{"compound": "Ba2RuIrGe2", "space_group": "P-4m2", "method": "r2SCAN+rVV10", "electric field gradient Vzz at Ge [×10²¹ V/m²]": -0.99, "ηQ(Ge)": 1}
{"compound": "pyrite-type lead dioxide(100) surface", "space_group": "Pa-3", "system": "top layer a half-occupied layer of O, then Pb and, on the other side, top layer a half-occupied layer of O, then O", "method": "r²SCAN", "average surface energy of the two slab faces [J/m2]": 0.81, "tensile surface stress averaged over both faces and all in-plane directions [N/m]": -1.3}
{"compound": "tetragonal intermetallic Ti4VMn5", "space_group": "P4/mmm", "method": "r2SCAN + SOC", "magnetocrystalline anisotropy energy per unit volume [MJ/m³]": 0.0014, "magnetic anisotropy energy (MAE) [meV per magnetic atom]": 0.0002}
{"compound": "rutile tin dioxide", "space_group": "P42/mnm", "system": "point defect Cl(O)", "method": "HSE", "remark": "further charges may be stable", "(0/+) level relative to the valence band maximum [eV]": 2.81, "expt.": "SnO2 (rutile, P42/mnm): defect level below the conduction band = 0.12 eV (for Cl, donor)"}
{"compound": "tetragonal In2AsP", "space_group": "I-42d", "system": "point defect O(P)", "method": "DD-RSH-CAM", "(0/+) level relative to the valence band maximum [eV]": 0.92, "donor ionization energy (0/+) [eV]": 0.05}
{"compound": "tetragonal Mg4AuGe (magnesium gold germanide)", "space_group": "P4/mmm", "method": "r²SCAN", "magnitude of CQ(Au) [MHz]": 94.5, "highest pure quadrupole resonance frequency of gold [MHz]": 47.3}
{"compound": "rhombohedral intermetallic SrLa2Pt", "space_group": "R-3m", "method": "r²SCAN", "electric field gradient Vzz at Sr [×10²¹ V/m²]": -1.56, "magnitude of CQ(Sr) [MHz]": 11.5, "highest pure quadrupole resonance frequency of strontium [MHz]": 1.92, "electric field gradient Vzz at La [×10²¹ V/m²]": 0.80}
{"compound": "monoclinic Sr3P14 (strontium phosphide)", "space_group": "P21/c", "method": "r2SCAN + SOC", "intrinsic S(900 K) along the σ_max axis [μV/K]": -864, "undoped Seebeck coefficient along the second-best conducting direction at 900 K [μV/K]": -348}
{"compound": "tetragonal intermetallic NbVFe2", "space_group": "P4/mmm", "method": "r2SCAN + SOC", "magnetocrystalline anisotropy energy per unit volume [MJ/m³]": -0.041, "magnetic anisotropy energy (MAE) [meV per magnetic atom]": -0.0047}
{"compound": "SnWO4", "space_group": "P213", "method": "r²SCAN", "Sn root mean square displacement (1D RMSD) at 298 K [Å]": 0.114, "W root mean square displacement (1D RMSD) at 298 K [Å]": 0.103, "O root mean square displacement (1D RMSD) at 298 K [Å]": 0.155}
{"compound": "amorphous HfO2", "system": "point defect Pd(Hf)", "method": "HSE", "remark": "this method missed its lab check; a learned potential made the glass", "spread (1σ) across sites of the vertical defect level above Ev for charge -3 to -2 [eV]": 0.52, "spread (1σ) across sites of the vertical defect level above Ev for charge -4 to -3 [eV]": 0.40}
{"compound": "orthorhombic SrSnO3 (strontium stannate)", "space_group": "Cmcm", "system": "point defect Cl(O), site 8f at 0 0.37 0.55, in the growth that favours it most", "method": "r2SCAN with HSE06 band edges", "remark": "further charges may be stable", "defect formation energy at the valence band maximum (q = +1) [eV]": -0.71}
{"compound": "triclinic ZnIn2Se2S2", "space_group": "P1", "method": "r2SCAN+rVV10", "Zn root mean square displacement (1D RMSD) at 298 K [Å]": 0.119, "In root mean square displacement (1D RMSD) at 298 K [Å]": 0.114, "Se root mean square displacement (1D RMSD) at 298 K [Å]": 0.110, "S root mean square displacement (1D RMSD) at 298 K [Å]": 0.111}
{"compound": "MgIrAl2", "space_group": "Cmcm", "method": "r²SCAN", "magnitude of CQ(Ir) [MHz]": 68.8, "highest pure quadrupole resonance frequency of iridium [MHz]": 38.2}
{"compound": "Bi(0001)/CaF2(110) (fluorite type)", "method": "r2SCAN+rVV10", "interface distance d_int [Å]": 3.01}
{"compound": "cubic intermetallic HfFe4Ga", "space_group": "F-43m", "method": "r²SCAN", "universal anisotropy": 0.85}